DFT results

A gain peak (mostly the O-H stretch of hydrogen-bonded OH bonded to Si) in the infrared difference spectrum (after less before, reacting groups only, field normal to the surface, 20 cm-1 line width) of the step O-H* + MoO2Cl2 → O-MoO2Cl* + HCl on Si(111), with one OH on each top Si atom (1.2 nm² cell) was studied in r2SCAN+rVV10 (remark: an idealized termination; the product may have lower forms), where its harmonic wavenumber equals 3597 cm-1.
one adsorbed Al atom at a B-type step (triangular microfacet) of Al(111) with an alternating Al–Ni step edge was studied in r2SCAN+rVV10 (remark: this method missed its lab check on barriers; the adatom is metastable, as it's lower once it enters or rearranges the surface; a lower route may have been missed; probably depends on the cell's size; the clean slab's structure differs between functionals; the added element's arrangement is assumed), where its barrier for descending the step by a hop, from its upper edge equals 0.189 eV and its barrier for descending the step by exchange, from its upper edge equals 0.189 eV.
C on N's site next to Mg on Si's site in beta-Si3N4 (P63/m) (charge 0, spin 1/2, on the N site with 3 Si at a mean 1.73 Å, about C1 symmetry, nucleus: C with 1 N at 1.53 Å, 2 Si at 1.91 Å and 1 Mg at 2.27 Å, part of the defect and with the most spin) was studied in PBEsol on HSE06 geometries, where its isotropic ¹³C hyperfine coupling a equals 62.4 MHz, its axial ¹³C hyperfine coupling b (A∥ = a + 2b) equals 58.8 MHz and its net spin on the atom (in its Voronoi cell) equals 0.589 electrons.
the reaction SiH2Cl2* → SiH2Cl* + Cl* on Si-terminated tetragonal WSi2(112) precovered with 8.0 Cl per nm² (1.24 nm² cell) was studied in harmonic transition-state theory on rev-vdW-DF2 (remark: this method missed its lab check on clean surfaces' barriers; the surface itself rearranges; the layer rearranges into a lower form than its reference; the layer has a lower arrangement that the search missed; the barrier may be too high, as the path starts above the reactants' lowest state; counts from the reactant's rearranged layer; the top may be too high, as its layer is in a higher form than the reactant's; may include a further rebuilding of the surface), where its log10 of the forward rate constant in s⁻¹ (200 °C) equals -11.4, its log10 of the forward rate constant in s⁻¹ (300 °C) equals -7.3 and its log10 of the forward rate constant in s⁻¹ (400 °C) equals -4.4.